DFT results

Compound & Symmetry & measured & Theory & Remark & Formation energy [eV/atom] \\
\hline
rubidium ozonide (RbO$_3$) & #4 & - & DFT-LDA & - & -0.81 \\
SrCaAuBi & #216 & - & MACE-MPA-0 (machine-learned potential) & - & -0.84 \\
W$_3$TiC$_4$ & #65 & - & hybrid DFT (HSE06) & - & -0.12 \\
Nb$_2$Co$_2$GaSb & #122 & - & vdW-DF2 & - & -0.29 \\
Cs$_2$CdH$_4$ & #139 & - & DFT (PBEsol) & - & -0.15 \\
PbMg$_3$SeTe$_3$ & #25 & - & AM05 & - & -0.70 \\
LaAgCuZn$_3$ & #187 & - & DFT-LDA & doubtful: it includes the strain energy of another functional's geometry & -0.26 \\
Rb$_6$Au$_2$IBr$_3$ & #5 & - & hybrid DFT (HSE06) & doubtful: it includes the strain energy of another functional's geometry & -1.31 \\
CdZn$_3$O$_4$ & #115 & - & vdW-DF2 & - & -1.57 \\
Sc$_3$SeS & #10 & - & DFT (r2SCAN) & - & -1.58 \\
CdHgZn2S4 & R3m & - & rev-vdW-DF2 & doubtful: it includes the strain energy of another functional's geometry & -0.63 \\
BeCdPb$_2$Bi$_4$ & #82 & - & SG4 & - & 0.30 \\
TiZrPtS$_6$ & #156 & - & DFT (PBEsol) & doubtful: it includes the strain energy of another functional's geometry & -1.10 \\
ScCu$_4$ZnAl$_2$ & #123 & - & SG4 & - & -0.24 \\
potassium azide (KN$_3$) & #166 & KN3 (I4/mcm): formation enthalpy -0.33 kcal/mol & DFT (r2SCAN) & - & -0.17 \\
Zr2AgAl & I4/mmm & - & DFT (r2SCAN) & - & -0.25 \\